First-principles data

baddeleyite-type HfO2, hydrogen–scandium defect pair (H_i–Sc_Hf), charge -1, spin 1/2, about C1 symmetry, nucleus: Hf with 7 O at 2.08 to 2.24 Å, 3.34 Å from the atom with the most spin / r²SCAN on HSE06 geometries (remark: this charge is never the stable one) / Voronoi atomic spin population ρ 0.110 electrons
low-cristobalite SiO2 (101) facet terminated by single silanols at 4.9/nm², I atom (in HIOSb; bonded to Sb; accepting an H bond from O) of the adsorbed product of the step O-SbI2* + H2O → O-SbI(OH)* + HI (earlier: SbI3 binds at O-H and loses I as HI), coverage 0.61 × 10¹⁴ cm⁻² / PBEsol ΔSCF on r²SCAN+rVV10 geometries (remark: not checked against measurements; the product may have lower forms; less sure, as electrons probably drifted into a level that the hole pulls down) / I 3d5/2 core-electron binding energy shift (ΔCEBE) relative to I bound to Sb in an isolated SbI3 molecule -0.01 eV